Computed values

crystal  symmetry  case  theory  remark  result
N2H4 on rutile SnO2(110) with a fluorinated surface of 4.7 terminal and 4.7 bridging F per nm²  -  undissociated, 0.78 molecules/nm²  HSE06-D3//r2SCAN+rVV10  not checked against measurements; depends on the slab's thickness  Ead (negative values indicate attraction to the surface) -1.41 eV
gas-phase silylation TaH3Cp2 + SiH4 → TaH2(SiH3)Cp2 + H2  -  -  PW6B95-D3(BJ) on a saddle from the learned potential OrbMol-v2  not checked against measurements; DFT didn't confirm this saddle  singlet TS electronic energy with respect to the isolated reactants 121.2 kJ/mol
SiO2 on Si0.5Ge0.5(001) strained to Si  -  Si dangling bond (backed by two Si and one Ge, a centre of the Pb family) near the interface, 0.9 Å into the Si0.5Ge0.5 from interface 1, total charge 0, reaction: Si• + HCl → Si-Cl + H  r2SCAN  one path at one site in one model; the released atom ends up bonded, not free; the products have a lower arrangement; not checked against measurements  reaction energy (negative = exothermic) -0.37 eV
2H-MoS2  P63/mmc  C on S's site next to F on S's site, 2H polytype, at the measured lattice, charge -1, Cs symmetry, local vibrational mode: the 3rd highest of 4  RPBE  -  harmonic vibrational frequency 610 cm⁻¹
Ta3N5 in the amorphous state  -  reaction Ta-N + CH3OH → Ta-OCH3 + H-N of one molecule with one Ta-N bond, representative Ta–N bond of 2.04 Å, attacked Ta 6-coordinated by N, leaving N bonded to 4 Ta at 99°, 112° and 127° to the bond, product state  r2SCAN+rVV10  a learned potential made the glass; other bonds change too; the molecule splits at another bond first; the attacked bond doesn't fully break  d(Ta–N) between the attacked and leaving atoms 2.13 Å; internuclear distance r between the attacked tantalum and the oxygen of the attacking molecule 2.17 Å; distance of the transferred hydrogen atom from the molecule's oxygen atom 3.16 Å; N···H distance (leaving atom to transferred atom) 1.05 Å
β-Si3N4(0001) with surface densities of 6.0 nm⁻² for NH2 and 6.0 nm⁻² for NH  -  band of the Si-N stretch of NH2 bonded to Hf and Si (4 modes per cell) at the reacting site after the step N-HfCl3* + N2H4 → N-HfCl2(NHNH2)* + HCl (earlier: HfCl4 binds at N-H and loses Cl as HCl), slab model with a cell area of 1.5 nm²  rev-vdW-DF2  the product may have lower forms  ⟨d⟩ of the stretching bonds 1.772 Å
orthorhombic ordered Mg0.5Zn0.5O  Pmc21, no. 26  Pt-for-Zn substitution, chemically ordered alloy  DD-RSH-CAM  -  d_min(Pt–O), q = +3 1.87 Å; displacement of Pt from the lattice site in charge state +3 0.30 Å; d_min(Pt–O), q = +2 2.00 Å; displacement of Pt from the lattice site in charge state +2 0.28 Å; d_min(Pt–O), q = +1 2.04 Å; displacement of Pt from the lattice site in charge state +1 0.36 Å
reaction H2* → 2 H* on N(CH3)2-precovered (4.3 nm⁻²), Al/Sc-terminated Al3Sc(111)  -  periodic surface cell of 1.16 square nanometres  harmonic transition-state theory on RPBE//rev-vdW-DF2  -  base-10 logarithm of the forward reaction rate constant in s⁻¹ at 200 °C 7.3; base-10 logarithm of the forward reaction rate constant in s⁻¹ at 300 °C 8.2; base-10 logarithm of the forward reaction rate constant in s⁻¹ at 400 °C 8.8; log10(k_rev/s⁻¹) at 300 °C, per site at unit coverages 6.2; log10 of the probability of reaction per impinging gas molecule at 300 °C, provided the layer does not block it -6.0
reaction Ru(Me-amd)2(CO)2* → Ru(Me-amd)2(CO)* + CO* on Al-terminated RuAl(100) precovered with 22.3 Ru per nm²  -  1.61 nm² cell, Me-amd: N,N'-dimethylacetamidinate  optB88-vdW//rev-vdW-DF2  the same calculation in rev-vdW-DF2 missed its lab check on clean surfaces' barriers; the program warned about an electronic state; the search may have missed a lower arrangement of the layer; it binds differently on the clean surface  transition-state energy relative to that on the clean surface, both referenced to the gas phase -4.81 eV
α-cristobalite SiO2(101) with 4.9 NH2 per nm²  -  etch step (*O)3Si(NH2) + HCl(g) → (*O)3SiCl + NH3(g) (HCl replacing NH2), 1.63 nm² cell  transition-state theory on HSE06-D3(BJ)//r2SCAN+rVV10 with a CCSD(T) cluster correction  r2SCAN+rVV10 missed its lab check on barriers; a higher saddle may lie on the way; a lower path may exist; a proton is already shared or passed in the adsorbed state; the saddle covers only a later part of the step; the surface is metastable, as it has a lower form  log10 k (k in s⁻¹, reaction from the adsorbed state, 25 °C) -6.9; log10 k (k in s⁻¹, reaction from the adsorbed state, 250 °C) 1.8; log10 k (k in s⁻¹, reaction from the adsorbed state, 600 °C) 6.5
amorphous multicomponent oxide with In, Ga and Zn cations in a mole ratio of 1:2:1  -  O atom (bonded to 3 Ga; 2.76 Å from the defect) at an O vacancy holding one H (charge +1; as H on metal; the missing O was bonded to 2 Ga and 1 Zn; nearest metals Ga at 1.6 Å, Zn at 2.6 Å, Ga at 2.7 Å, Ga at 2.9 Å and Ga at 3.1 Å)  HSE06 on r2SCAN geometries  such values missed their lab check; a learned potential made the glass  ¹⁷O C_Q 6.03 MHz
otherwise H-covered Si(110)  -  band of the rock of SiH2 bonded to Cl and Ge (one mode per cell) at the reacting site after the step SiH2Cl2(g) → SiH2Cl* + Cl* (at two bonded surface atoms (bare Si and bare Ge)), 1.3 nm² cell  r2SCAN+rVV10  the product may have lower forms  participation of the named motion in the band 80 %
PbTiO3 perovskite  -  coherently strained (110) film, biaxial ε∥ = +2%, P1 symmetry, referred to pseudocubic axes with b ≥ a  PBEsol  the same calculation in r2SCAN+rVV10 missed its lab check; the cell is polar, so this may be a frozen ferroelectric's response; r2SCAN+rVV10 missed a lab check of how strain shifts anatase's soft mode  a-axis soft-mode frequency 84 cm⁻¹; soft TO mode frequency for E ∥ b 63 cm⁻¹; soft-mode frequency ωs in the c direction 63 cm⁻¹; soft-mode share of the a-axis lattice permittivity 0.56; soft-mode share of the b-axis lattice permittivity 0.56; relative weight of the soft mode in the phonon part of the permittivity (E ∥ c) 0.83
wurtzite gallium mononitride  -  complex formed by an As-for-N substitution and a P-for-N substitution, defect charge +1, C1 point symmetry  RPBE at r2SCAN's lattice  -  average distance between the defect P atom and 4 neighboring Ga atoms 2.229 Å
Zn2SnO4 (P4122) with Sb on 6.25% of the Sn sites (7.7×10²⁰ cm⁻³)  -  periodic array of neutral dopants, at the undoped r2SCAN lattice, no spin-orbit coupling  LAK on r2SCAN geometries  not checked against measurements  valence-band shift ΔEv relative to the undoped crystal, aligned at the host cores -0.030 eV; spectral weight retained by the valence band edge 98 %; Sb character at the top of the valence band 0.0 %; energy shift of the bottom of the conduction band on doping, with the cores of the host atoms lined up -0.087 eV; retained spectral weight at the conduction band minimum (CBM) 99 %; antimony character of the conduction band edge 3.4 %
amorphous multicomponent oxide with In, Ga and Zn cations in a mole ratio of 4:1:1  -  O atom (bonded to 1 In, 2 Ga and 1 Zn at 1.88 to 2.27 Å), pristine, quenched model 7  LAK on r2SCAN geometries  such values missed their lab check; a learned potential made the glass  ¹⁷O C_Q -3.00 MHz
Al2O3/In0.5Ga0.5As(110) stack  -  As dangling bond (backed by two Ga and one In) with added F (charge 0; 0.3 Å into the amorphous Al2O3 from the interface; nearest its centre are As at 1.8 Å, F at 1.8 Å and Ga at 2.3 Å) in a stack  PBEsol on HSE06 geometries  atoms' shifts narrowly missed their lab check; one small model of the interface; the alloy is an ordered stand-in; the passivant doesn't stay bonded at the defect; the defect has rebonded away from its first site  change in initial-state O 1s binding energy caused by the defect at one atom 4.1 Å from its centre -0.17 eV; change in initial-state Al 2p binding energy caused by the defect at one atom 4.2 Å from its centre -0.23 eV; change in initial-state O 1s binding energy caused by the defect at one atom 4.5 Å from its centre -0.34 eV; initial-state contribution to the defect-induced Al 2p binding-energy shift ΔEB of an individual atom 4.5 Å from the defect center (algebraically lower of 2 distinct shifts at that distance) -0.20 eV; defect-induced Al 2p core-level binding energy shift (initial-state approximation, single atom at 4.5 Å from the defect centre, higher-valued of 2 groups there) -0.03 eV
hydrogen-free a-SiOC containing 9 at.% carbon (Si42C10O64 cell)  -  reaction Si-C + CH3OH → Si-OCH3 + H-C of one molecule with one Si-C bond, at one 1.92 Å bond picked as typical, with the attacked Si bonded to 2 O and 2 C, and the leaving C to 4 Si at angles of 100°, 110° and 113° to the bond, with the molecule beside it, before it reacts  r2SCAN+rVV10  the glass is a bond-switching model  d(Si–C) between the attacked and leaving atoms 1.93 Å; internuclear distance r between the attacked silicon and the oxygen of the attacking molecule 4.63 Å; distance of the transferred hydrogen atom from the molecule's oxygen atom 0.97 Å; C···H distance (leaving atom to transferred atom) 4.15 Å
monoclinic arsenic(III) selenide  P21/c, no. 14  interstitial Al, optimal growth conditions for doping, Al at -2.13 eV on a chemical-potential scale where the pure element is 0  r2SCAN+rVV10 with HSE06 band edges  a lower state may be missing; not checked against measurements  formation energy in the 0 charge state with the Fermi level at the valence band maximum 2.43 eV; formation energy in the -1 charge state with the Fermi level at the valence band maximum 3.58 eV
bixbyite In2O3  Ia-3  Ag on In's site, charge +1, spin 1/2, on the In site with 6 O at a mean 2.18 Å, about Ci symmetry, nucleus: In with 6 O at 2.13 to 2.22 Å, 3.87 Å from the atom with the most spin, mean of 2 alike  PBEsol on HSE06 geometries  the sign means little, as η is near 1  indium-115 quadrupole coupling constant eQV_zz/h -105 MHz
alpha-aluminium oxide  -  Bi-for-Al substitution, charge -1, spin 1/2, about C3 symmetry, nucleus: Al with 6 O at 1.85 to 2.00 Å, 4.65 Å from the atom with the most spin, mean of 3 alike  HSE06  -  ²⁷Al CQ 2.75 MHz; η_EFG 0.35; N↑ − N↓ in the atom's Voronoi cell 0.003 electrons; site-projected net spin of s character (PAW sphere) 0.001 electrons; p-orbital spin population in the atom's PAW sphere 0.001 electrons
rhombohedral LaAlO3  R-3c  Ta on Al's site, with the pure elements as reservoirs  rev-vdW-DF2 with HSE06 band edges  not checked against measurements  formation energy with the Fermi level at midgap 0.50 eV; energetically most favorable charge state, Fermi level halfway between VBM and CBM 2 e
TiAlN2  I41/amd  S migration by the interstitial mechanism, at rest S takes a site of N and pushes that atom out, in the fastest direction, within the (001) plane  r2SCAN + harmonic transition-state theory  not checked against measurements; the small cell strains the interstitial, raising its energy; the small cell strains the saddle, raising its energy; one saddle of the network is mostly a move of host atoms, with an assumed prefactor; a lower path may have been missed; most of the impurity would be trapped at vacancies, so a measured diffusivity would be lower  log₁₀ D (D in m²/s) at 100 °C -55.3; log₁₀ D (D in m²/s) at 400 °C -33.8; log₁₀ D (D in m²/s) at 800 °C -23.7; Arrhenius activation energy Ea of diffusion at 400 °C 3.59 eV; log₁₀[D₀/(m² s⁻¹)] at 400 °C -7.0
monoclinic ZrO2  P21/c  C on O's site next to interstitial H, charge +3, on the O site with 3 Zr at 2.05 to 2.16 Å  r2SCAN  such values missed their lab check, which had only other elements  Zr 3d EB(defective) − EB(pristine) in the initial-state picture for an atom 2.3 Å from the defect centre 0.04 eV; Zr 3d EB(defective) − EB(pristine) in the initial-state picture for an atom 2.7 Å from the defect centre 0.62 eV; Zr 3d EB(defective) − EB(pristine) in the initial-state picture for an atom 2.9 Å from the defect centre 0.71 eV; Zr 3d EB(defective) − EB(pristine) in the initial-state picture for an atom 3.0 Å from the defect centre 0.57 eV; Zr 3d EB(defective) − EB(pristine) in the initial-state picture for an atom 3.3 Å from the defect centre 0.73 eV; Zr 3d EB(defective) − EB(pristine) in the initial-state picture for an atom 3.4 Å from the defect centre 0.78 eV